First-principles data

Within r²SCAN, a Ga atom (neighbours O at 1.84, 1.85 and 1.88 Å; H at 1.66 Å; nearest metal Ga at 3.10 Å; 1.66 Å from the defect) at an O vacancy holding one H (charge +1; as H on metal; the missing O was bonded to 3 Ga; nearest metals Ga at 1.7 Å, Ga at 2.1 Å, Ga at 2.2 Å, Ga at 3.4 Å and Ga at 3.6 Å) in amorphous oxide of In and Ga in the atomic ratio 1:5 (remark: not checked against measurements; a learned potential made the glass; the structure isn't a minimum in HSE06; without the cell's charged background, about 0.2 eV higher per unit of positive charge; with the core hole its sign may differ) is found to have a Ga 1s XPS binding energy shift (initial-state approximation) referenced to the mean of all Ga sites in the defect-free film of 0.87 eV and a defect-induced initial-state shift in the Ga 1s binding energy of the same atom of 1.01 eV.